Calculated properties

low-cristobalite SiO$_2$(101) surface with 4.9 F per 100 Å², etch step (*O)SiF3 + H(g) → *OH + SiF3(g) (H• breaking the last Si-O back bond, from the O side; once the site has reacted with 2 HF), cell area 1.63 nm² by HSE06-D3(BJ)//r2SCAN+rVV10 → lowest unoccupied orbital energy ε$_{LUMO}$ of the slab relative to E$_{vac}$ (post-step, any volatile product removed) -1.95 eV
isolated yttrium adatom on an unsupported 2H-WS$_2$ monolayer by rev-vdW-DF2 (remark: a further charge may be stable) → thermodynamically stable charge state with the Fermi level at mid-gap 1 e
clean tungsten (110) surface, bis(tert-butylimido)bis(dimethylamido)molybdenum adsorbed on a full inhibitor layer of (dimethylamino)trimethylsilane (bound by SiMe3(NMe2) → SiC5H14N* + ½ H2; 2.0 per nm²), less one molecule per cell,, 1.48 nm² slab cell, gas phase at 10 Pa by transition-state theory on rev-vdW-DF2//r2SCAN+rVV10 (remark: not checked against measurements; the inhibitors move aside, over an unknown barrier; with estimated vibrations) → log10 of the equilibrium site occupancy (fraction of sites) by the intact molecule at 250 °C, neglecting reactions 0.0
fluorosilicate glass (SiOF) with 7% F (modelled as Si36F8O68), reaction Si-F + HF → Si-F + HF of one molecule with one Si-F bond, at one 1.59 Å bond picked as typical, with the attacked Si bonded to 1 F and 3 O, and the leaving F to 1 Si, in the product by r2SCAN+rVV10 (remark: the glass is a bond-switching model) → Si–F_mol distance at the attacked Si 1.59 Å
Ba$_5$Sn$_3$ intermetallic (I4/mcm), DFT-r2SCAN optimised crystal structure by r2SCAN + SOC + Boltzmann transport with a constant relaxation time (remark: the same calculation in r2SCAN missed its lab check on Hall coefficients for a constant mean free path; its Fermi surface is small, so slight doping could change this greatly; so anisotropic that a polycrystal's value can lie far from the mean) → ordinary low-field Hall coefficient R$_H$ for B ∥ a at 295 K (negative for electrons) -114 ×10⁻¹⁰ m³/C, low-field ordinary Hall coeff. (295 K, B ∥ c, n-type negative) 192 ×10⁻¹⁰ m³/C, direction-averaged initial slope dρ_H/dB of the ordinary Hall resistivity at 295 K (negative if electron-like) -11.8 ×10⁻¹⁰ m³/C
bare (100)-oriented silicon surface with asymmetric dimers in a primitive (2×2) pattern, N atom (bonded to O and Co, and to Si of the surface) of intact adsorbed Co(CO)3(NO), coverage 0.85 × 10¹⁴ cm⁻² by r2SCAN on r2SCAN+rVV10 geometries (remark: less sure, as electrons probably drifted into a level that the hole pulls down) → QTAIM charge of N in the presence of the core hole, including the hole's charge -0.87 e, increase in the adsorbate's Bader electron population with the core hole (an overestimate of the charge transfer) 0.46
an isolated pair of neutral Ne and Mg atoms, lowest electronic state found, head-on collision, by centre-of-mass energy by scalar-relativistic ωB97M-V (remark: not checked against measurements) → closest-approach distance at 1 eV 1.901 Å, closest-approach distance at 3 eV 1.535 Å, closest-approach distance at 10 eV 1.246 Å, closest-approach distance at 30 eV 1.019 Å, closest-approach distance at 100 eV 0.778 Å, closest-approach distance at 300 eV 0.515 Å
the aqueous equilibrium [Mn(NH3)(H2O)6]²⁺ ⇌ [Mn(NH3)(OH)(H2O)4]⁺ + H2O + H⁺ by ωB97M-V/SMD//B3LYP-D4 with no outer waters and a literature proton hydration energy (remark: this method missed its lab check; the method's mean absolute error on like measurements is 4.1 log units) → acid dissociation exponent at 25 °C 5.2, standard free energy of reaction (ΔG°_r, 25 °C) 29.7 kJ mol⁻¹
pristine TiN(100), reaction [C2H3O2]* + RuCp2 → C5H5* + [C2H3O2]Ru(C5H5)* (RuCp2 = bis(cyclopentadienyl)ruthenium) at a full inhibitor layer of acetic acid (bound by AcOH → C2H3O2* + ½ H2; 5.6 per nm²), surface cell area 1.78 nm² by r2SCAN+rVV10 (remark: not checked against measurements; from a constrained structure, not a true saddle) → TS energy relative to separated reactants 3.51 eV, activation barrier from the adsorbed state 4.06 eV
gaseous GaF3(CO), name: carbonyltrifluorogallium by ωB97X-D3(BJ) → Ga–F interatomic distance (central atom to ligand) 1.746 Å, distance between the gallium and carbon atoms 2.286 Å, C–Ga–F valence angle 96 deg, fluorine–gallium–fluorine angle 119 deg
Σ3 (10-10) twin boundary in corundum Al2O3 by r²SCAN (remark: not checked against measurements) → grain boundary energy 0.285 J/m², volume expansion per unit grain boundary area 0.04 Å
an O vacancy in amorphous InGaZnO4 of low density (5.24 g/cm³), 168-atom sample no. 4 by r²SCAN (remark: a learned potential made the glass; not checked against measurements) → percolation threshold energy for long-range hopping above the most stable site, charge state +2 1.61 eV
splitting of a free SnCl(OH) molecule into neutral Sn(OH) and Cl fragments by CCSD(T)//ωB97X-D3(BJ) (remark: not checked against measurements) → 0 K bond dissociation energy 4.13 eV
the reaction RuOF4(g) + 2 CH3CH2OH(g) → Ru(s) + 2 CH3CHO(g) + 1/2 O2(g) + 4 HF(g) by optB88-vdW//rev-vdW-DF2 (remark: this method missed its lab check, putting depositions too far uphill) → ΔE$_{rxn}$ (electronic) -0.30 eV, Δ$_r$G at 200 °C, p$_i$ = 1 bar for every gas -2.97 eV, Δ$_r$G at 300 °C, p$_i$ = 1 bar for every gas -3.47 eV, Δ$_r$G at 400 °C, p$_i$ = 1 bar for every gas -3.97 eV
the reaction CH2CO* → CHCO* + H* on Ir(111) by optB88-vdW//rev-vdW-DF2 (remark: the same calculation in rev-vdW-DF2 missed its lab check) → forward activation barrier from the adsorbed reactant 0.42 eV, E$_{TS}$ relative to the gas-phase reactant -1.32 eV
C (Fd-3m), Nb on C's site, charge +1, Nb relaxed off the site by r2SCAN + T-matrix (remark: not checked against measurements) → phonon-scattering resonance frequency f$_{res}$ 7.0 THz